We ran PW91 on a 2D form of Pb₂Sn₂SeS₃ (remark: doubtful) and found that its electron affinity χ is 2.67 eV.

We ran r2SCAN meta-GGA on AlB₅O (#12) and found that its average electron effective mass is 0.36 m_e.